First-principles data

Compound & Space group & System & Functional & Remark & Result \\
\hline
cubic BAs & F-43m & interstitial H, neutral, 1 unpaired electron, 1e20 defects/cm³ & HSE06 (partly with r²SCAN force constants) + T-matrix and Boltzmann transport & the same calculation in r2SCAN missed its lab check; leaves out scattering by the defect's spin or reorientation; from a small supercell, whose images affect the defect strongly; rough, as an atom is too loosely held to be harmonic & reduction of the lattice thermal conductivity at 300 K 88 %; added thermal resistivity at 300 K 4.4 m K/kW \\
gaseous YI3 & - & name: yttrium triiodide & binary-encounter-Bethe (BEB) theory on Hartree-Fock orbitals with an ωB97M-V threshold & not checked against measurements; Hartree-Fock's electronic state may differ from DFT's & total electron-impact ionization cross section at 70 eV 19.1 Å²; total electron-impact ionization cross section at 100 eV 17.4 Å²; total electron-impact ionization cross section at 200 eV 12.7 Å²; total electron-impact ionization cross section at 500 eV 6.96 Å²; total electron-impact ionization cross section at 1000 eV 4.11 Å² \\
amorphous C96H54 (a-C:H, [H] = 36 at.%) & - & one CO molecule, at one cell's bottleneck, in a ring of 17 C atoms, centred 1.63 Å from the nearest atom of the undisturbed glass, closest contact O to H 2.03 Å, at the transition state & r²SCAN+rVV10 & the glass is a bond-switching model; for the intact gas, which may also react with the glass & Bader charge of the molecule -0.13 e; bond length in the molecule 1.148 Å; largest displacement of an atom of the glass 0.59 Å; strain energy of the glass 0.69 eV \\
H-covered diamond(111) & - & neutral Sn atom on C's site, 0.88 nm² cell & r²SCAN+rVV10 & this method missed its lab check; includes a rearrangement of the surface & segregation energy from the eighth atomic layer to the top atomic layer (negative if favourable) -6.86 eV; segregation energy from the eighth atomic layer to the second atomic layer (negative if favourable) -4.37 eV; segregation energy from the eighth atomic layer to the third atomic layer (negative if favourable) -1.80 eV; segregation energy from the eighth atomic layer to the fourth atomic layer (negative if favourable) -0.32 eV \\
amorphous SiO2 with 4.1 OH per nm² & - & inhibitor layer of CF3C2H4SH (bound by CF3C2H4SH + OH* → C3H4SF3* + H2O), 1.45 nm² cell, 0.7 molecules per nm² & r²SCAN+rVV10 & one patch of a glass that a learned potential made; the slab has a lower form; this layer may not form & mean length of the S-Si bonds to the surface 2.10 Å; mean Bader charge of a molecule's largest adsorbed fragment -0.71 e; change in the cell's dipole moment from the uninhibited surface (positive if its positive end points outward) -0.13 e Å \\
Mo_Ni substitutional defect 4.4 Å beneath the Ni-terminated (100) surface of δ-Ni2Si & - & axes b < a < c & RPBE on rescaled rev-vdW-DF2 geometries & the same calculation in rev-vdW-DF2 missed its lab check on pure metals; the clean slab may be magnetic & substitution energy (Mo taken from solid Mo, Ni returned to ferromagnetic solid Ni) 0.95 eV \\
gas-phase dissociation GeEt3Cl → GeEt3 + Cl & - & - & PBE0-D3(BJ)//ωB97X-D3(BJ) & not checked against measurements & bond dissociation energy at 0 K 4.48 eV \\
gas-phase reaction Co(vtms)(CO)2(NO) → Co(vtms)(CO)(NO) + CO & - & vtms: vinyltrimethylsilane & r²SCAN-D4//PBE0-D3(BJ) & this method missed its lab check; the functionals disagree widely; the program warned about an electronic state & bond dissociation enthalpy at 298 K 144.0 kJ/mol \\
gaseous MoCl5(SMe) & - & name: pentachloro(methanethiolato)molybdenum & ωB97M-V//ωB97X-D3(BJ) & not checked against measurements; spin-contaminated & adiabatic ionization energy (the cation is rearranged) 7.75 eV; vertical electron affinity 3.56 eV; adiabatic electron affinity 4.50 eV \\
initially pristine wurtzite-phase ZnO (10-10) after 1 O → 2 Cl exchange at 6.0 O per nm² & - & reaction O(surface) + Cl2(g) → 2 Cl(surface) + 1/2 O2(g), 1.34 nm² cell & HSE06//r²SCAN+rVV10 & not checked against measurements & mean reaction energy (from zero up to this coverage) -1.46 eV \\
bare RuAl(110) & - & surface Ru atom (bonded to 6 Al and 4 Ru, and to O and C of the adsorbate; 0.1 Å above the adsorbate-free surface's top heavy atom; one of 2 alike) beside reacted Mo(CO)6 (split into C5MoO5 (on Al and Ru) and CO (on Al and Ru)), coverage 1.00 per nm² & r²SCAN ΔSCF on r²SCAN+rVV10 geometries & its lab check passed, but had no case like this; other products may be lower & core-level Ru 3d5/2 binding-energy shift (relative to the substrate's own line) 0.23 eV; initial-state part of the Ru 3d5/2 shift (relative to the substrate's own line) 0.31 eV; final-state (screening) part of the Ru 3d5/2 shift (relative to the substrate's own line) -0.08 eV \\
the aqueous reaction HF + Sn(OH)3(OSi(OH)3) → SiF(OH)3 + Sn(OH)4 & - & undissociated molecules at 1 mol/L in pure water, no explicit solvent & ωB97M-V/C-PCM//B3LYP-D4 & checked against only a few measurements & Gibbs energy of reaction at 25 °C -37.1 kJ/mol \\
NiSi & Pnma & free-standing 0.84 nm thick (001) film, 12 atomic layers, both faces Si-terminated and cut 0.59 Å above the next Ni layer, 300 K, current along [100] & RPBE on rescaled r²SCAN geometries & not checked against measurements; a slightly lower magnetic state may exist & ballistic conductance per width 5.59 G₀/nm; ballistic conductance per cross-sectional area 0.510 ×10¹⁵ S/m²; ratio to the bulk's ballistic conductance per area 0.800; ratio to the bulk's conductivity (at the same constant relaxation time) 0.407 \\
Cl loss from CH3Cl* to give CH3* and Cl* on Si-terminated C49-TiSi2(021) (a axis shortest, b axis longest) & - & - & harmonic transition-state theory on RPBE//rev-vdW-DF2 & - & log10 of the forward rate constant in s⁻¹ (200 °C) 5.9; log10 of the forward rate constant in s⁻¹ (300 °C) 7.0; log10 of the forward rate constant in s⁻¹ (400 °C) 7.9; log10 of the backward rate constant in s⁻¹ (300 °C, per site at unit coverages) -7.2; log10 of the reaction probability per collision from the gas (300 °C) -8.1 \\
Ru(0001) slab, initially bare, with Cl surface coverage of 1.3 atoms per square nanometre & - & 0.76 nm² cell & r²SCAN+rVV10 & this method missed its lab check on level shifts & work function 5.03 eV; change in work function from the unmodified surface -0.05 eV \\
decomposition of surface-bound BCl2 to surface-bound BCl and Cl on Mo(110) with 23.2 coadsorbed B atoms per nm² & - & 1.12 nm² cell & harmonic transition-state theory on rev-vdW-DF2 & this method missed its lab check on clean surfaces' barriers & log10 of the forward rate constant in s⁻¹ (200 °C) 10.0; log10 of the forward rate constant in s⁻¹ (300 °C) 10.4; log10 of the forward rate constant in s⁻¹ (400 °C) 10.7; log10 of the backward rate constant in s⁻¹ (300 °C, per site at unit coverages) 3.9 \\
rock salt GaN with Zn on 4.17% of the cation sites and Zr on 4.17% of the cation sites & - & stress-free, one quasi-random Ga44Zn2Zr2N48 cell & r²SCAN+rVV10 & - & effective coordination number of N 5.9; mean bond length of N 2.115 Å \\
reduced-density amorphous InGaZnO4 (ρ = 5.24 g cm⁻³) & - & In atom (with a share of the trapped electrons; neighbours O at 2.10, 2.13 and 2.25 Å; nearest metal In at 3.03 Å; 3.24 Å from the defect) at an O vacancy holding one H (charge -1; as H on metal; the missing O was bonded to 2 Ga and 2 Zn; nearest metals Ga at 1.8 Å, Zn at 2.5 Å, Ga at 2.9 Å, In at 3.3 Å and Zn at 3.5 Å) & HSE06 on r²SCAN geometries & such values missed their lab check, which had only other elements; a learned potential made the glass; it may ionize in a larger cell; metals trap two of the electrons, and in HSE06 such forms are almost never as stable as charge +1; includes a lasting rearrangement of the glass & quadrupole coupling C_Q of ¹¹⁵In 288 MHz; field-gradient asymmetry η 0.84 \\
amorphous HfO2 with 6.7 OH per nm² & - & full inhibitor layer of 3-hexyne (bound by hexyne + H* → C6H11*), 1.19 nm² cell, 2.5 molecules per nm² & HSE06-D3(BJ)//r²SCAN+rVV10 & r2SCAN+rVV10 missed its lab check on layers' densities and losses; one patch of a glass that a learned potential made; this layer may not form & mean reaction energy per molecule -1.93 eV; reaction energy of putting back the most weakly held molecule -1.82 eV \\
aqueous-phase reaction between SiHF(SiH3)2 and H2O forming SiHF(OH)(SiH3) and SiH4 & - & undissociated molecules at 1 mol/L in pure water, no explicit solvent & ωB97M-V/C-PCM//B3LYP-D4 & checked against only a few measurements & Gibbs energy of reaction at 25 °C -116.8 kJ/mol \\
amorphous In-Ga-Zn oxide (In:Ga:Zn = 4:1:1) & - & O atom (neighbours Ga at 1.80 Å (which has 4 O), In at 2.13 Å (6 O), In at 2.14 Å (6 O)), defect-free, quenched sample 4, 1 eV broadening, energy scale calibrated to ZnO's measured peak & r²SCAN with half a core hole & such values missed their lab check; a learned potential made the glass & onset of the O K-edge absorption (where the cross-section reaches 0.25 Mb) 532.11 eV; centroid of the O K-edge absorption (over 528 to 548 eV) 538.56 eV; peak energy of the O K-edge absorption (1st of 2 peaks) 534.1 eV; peak energy of the O K-edge absorption (2nd of 2 peaks) 537.7 eV \\
a-Al2O3 (7.2 OH/nm²) & - & reaction Mo(CO)6 → Mo(CO)5* + CO at a full inhibitor layer of 1,2,4-triazole (bound by triazole + OH* → C2H2N3* + H2O; 2.7 per nm²), 1.11 nm² cell, gas at 10 Pa & transition-state theory on r²SCAN+rVV10 & not checked against measurements; one patch of a glass that a learned potential made; the slab has a lower form; with estimated vibrations & log10 of the net rate per site in s⁻¹, ignoring competing reactions (150 °C) -10.3; log10 of the net rate per site in s⁻¹, ignoring competing reactions (250 °C) -8.4; log10 of the net rate per site in s⁻¹, ignoring competing reactions (350 °C) -7.2 \\
gaseous TiCp2 & - & name: bis(cyclopentadienyl)titanium & ωB97M-V without VV10//ωB97X-D3(BJ) & not checked against measurements & mean static electronic polarizability 19.5 Å³ \\
cubic intermetallic NiAl & Pm-3m & randomly located hydrogen interstitial defects (H_i), 2.8 per 100 lattice sites & DFT (PBEsol) & - & typical distance from H to the nearest H 4.72 Å; typical distance from H to the nearest Al 2.05 Å; typical distance from H to the nearest Ni 1.58 Å; typical distance from Al to the nearest Al 2.84 Å; typical distance from Al to the nearest Ni 2.46 Å; typical distance from Ni to the nearest Ni 2.85 Å \\